Computed values

With r2SCAN, we obtain for hexagonal Co<sub>2</sub>IrPd<sub>2</sub> (space group P-6m2, #187) a D<sub>calc</sub> of 12.90 g/cm3, an energy above the convex hull of competing phases of 43 meV per atom, a cohesive energy per atom of 4.93 eV/atom and a DOS at the Fermi level of 0.90 per eV per atom.

Calculations on monoclinic CuAuTe<sub>4</sub> (space group P2/c, #13) with r2SCAN yield a D<sub>calc</sub> of 7.72 g/cm3, an energy above the convex hull of competing phases of -10 meV per atom, a cohesive energy per atom of 2.81 eV/atom and a DOS at the Fermi level of 0.05 per eV per atom. Experimentally, CuAuTe4 (kostovite) has a density of 8.43 g/cm³.

Calculations on orthorhombic NiCrS<sub>2</sub>Cl (space group Pnma, #62) with r2SCAN yield a D<sub>calc</sub> of 4.00 g/cm3, an energy above the convex hull of competing phases of 66 meV per atom and a cohesive energy per atom of 3.96 eV/atom.

Calculations on SrBiO3 (space group I4/m) with r2SCAN+rVV10 yield a D<sub>calc</sub> of 7.42 g/cm3, an energy above the convex hull of competing phases of 44 meV per atom and a cohesive energy per atom of 4.63 eV/atom.

Calculations on orthorhombic LaPdZn (space group Pnma, #62) with r2SCAN yield a D<sub>calc</sub> of 7.99 g/cm3, an energy above the convex hull of competing phases of -28 meV per atom, a cohesive energy per atom of 3.89 eV/atom and a DOS at the Fermi level of 0.75 per eV per atom.

With r2SCAN+D4, we obtain for orthorhombic ZrNBr (space group Pmmn, #59) a D<sub>calc</sub> of 4.69 g/cm3 and an energy above the convex hull of competing phases of 33 meV per atom.

Calculations on orthorhombic MnO (space group Cmc2<sub>1</sub>, #36) with r2SCAN+U yield a D<sub>calc</sub> of 4.45 g/cm3 and an energy above the convex hull of competing phases of -59 meV per atom. In the lab, MnO (manganosite, Fm-3m) shows a density of 5.365 g/cm³ (from cell volume).

Calculations on FeSeI (space group Cc) with r2SCAN yield a D<sub>calc</sub> of 4.45 g/cm3 and a cohesive energy per atom of 3.10 eV/atom.

With PBEsol, we obtain for cubic SrLaCu<sub>4</sub> (space group F-43m, #216) a D<sub>calc</sub> of 7.34 g/cm3 and a DOS at the Fermi level of 0.71 per eV per atom.

With r2SCAN, we obtain for orthorhombic Tl<sub>2</sub>Cd<sub>2</sub>Te<sub>3</sub> (space group Cmc2<sub>1</sub>, #36) a D<sub>calc</sub> of 6.51 g/cm3, an energy above the convex hull of competing phases of 70 meV per atom and a cohesive energy per atom of 2.28 eV/atom.

Calculations on rhombohedral Pt<sub>2</sub>RhTe<sub>4</sub> (space group R-3m, #166) with r2SCAN+rVV10 yield a D<sub>calc</sub> of 10.20 g/cm3, an energy above the convex hull of competing phases of 21 meV per atom, a cohesive energy per atom of 4.41 eV/atom and a DOS at the Fermi level of 0.61 per eV per atom.

With r2SCAN, we obtain for orthorhombic Er<sub>2</sub>AlGe<sub>2</sub> (space group Immm, #71) a D<sub>calc</sub> of 8.16 g/cm3, an energy above the convex hull of competing phases of 9 meV per atom and a DOS at the Fermi level of 0.48 per eV per atom.